MgZn3Se4 [P-43m], Pd on Mg's site, an ordered alloy | r2SCAN meta-GGA | nearest-neighbour Pd–Se distance, charge state 0 2.51 Å | palladium displacement from the lattice site in the 0 charge state 0.21 Å | nearest-neighbour Pd–Se distance, charge state -1 2.54 Å | palladium displacement from the lattice site in the -1 charge state 0.02 Å
rhombohedral bismuth selenide, Pd_Bi center | HSE06 hybrid DFT | nearest-neighbour Pd–Se distance, charge state +1 2.52 Å | palladium displacement from the lattice site in the +1 charge state 0.36 Å | nearest-neighbour Pd–Se distance, charge state 0 2.52 Å | palladium displacement from the lattice site in the 0 charge state 0.31 Å | nearest-neighbour Pd–Se distance, charge state -1 2.50 Å | palladium displacement from the lattice site in the -1 charge state 0.32 Å
monoclinic arsenic triselenide, Pd_As center, 4e position, CN = 3 (Se), average neighbour distance 2.42 Å | HSE06 hybrid DFT | nearest-neighbour Pd–Se distance, charge state +1 2.43 Å | palladium displacement from the lattice site in the +1 charge state 0.55 Å | nearest-neighbour Pd–Se distance, charge state 0 2.44 Å | palladium displacement from the lattice site in the 0 charge state 0.47 Å | nearest-neighbour Pd–Se distance, charge state -1 2.43 Å | palladium displacement from the lattice site in the -1 charge state 0.40 Å
cristobalite-like germanium diselenide [I-42d, No. 122], Pd_Ge center | r2SCAN+rVV10 (remark: this charge state isn't settled) | nearest-neighbour Pd–Se distance, charge state +1 2.40 Å | palladium displacement from the lattice site in the +1 charge state 0.25 Å | nearest-neighbour Pd–Se distance, charge state 0 2.40 Å | palladium displacement from the lattice site in the 0 charge state 0.50 Å